Simulation summary

We ran DFT-LDA on Mn at the Σ5 (310)[001] symmetric tilt grain boundary in fcc Rh (substituting for Rh, 4.38 solute atoms per nm²) (remark: the solute changed the boundary's structure) and found that its magnetic moment of the Mn impurity is 3.61 μB.

When Mn substituting for Mo at the (112)[1-10] symmetric tilt grain boundary in C11b MoSi2 (1.22 solute atoms per nm²) is calculated with DFT-LDA (remark: the functionals differ on the solute's moment), the magnetic moment of the Mn impurity is 0.00 μB.

We ran DFT-LDA on Mn at the Σ5 (310)[001] symmetric tilt grain boundary in fcc Cu (substituting for Cu, 1.24 solute atoms per nm²) and found that its magnetic moment of the Mn impurity is 3.77 μB.

We ran DFT (PBEsol) on substitutional Mn on Ni sites at the Σ3 (112)[1-10] STGB in CsCl-structured NiAl (1.24 solute atoms per nm²) and found that its magnetic moment of the Mn impurity is 2.34 μB.

We ran DFT (r2SCAN) on the Mn-decorated Σ9 (114)[1-10] symmetric tilt grain boundary in bcc Mo (substituting for Mo, 4.75 solute atoms per nm²) (remark: the functionals differ on the solute's moment) and found that its magnetic moment of the Mn impurity is 2.25 μB.

We ran DFT (PBEsol) on Mn_Cu substitution at the (101)[010] STGB in θ-CuAl2 (1.08 solute atoms per nm²) (remark: a lower structure of the clean boundary exists; the solute's site lies off the boundary plane; the functionals differ on the solute's moment) and found that its magnetic moment of the Mn impurity is 1.55 μB.

When Mn occupying Al sites at a symmetric tilt boundary in CsCl-type RuAl (Σ = 5, boundary plane (310), tilt axis [001]) (3.55 solute atoms per nm²) is calculated with DFT (PBEsol), the magnetic moment of the Mn impurity is 3.10 μB.

When the Mn-doped Σ9 (221)[1-10] symmetric tilt grain boundary in fcc Ir (substituting for Ir, 4.51 solute atoms per nm²) is calculated with DFT (PBEsol), the magnetic moment of the Mn impurity is 2.84 μB.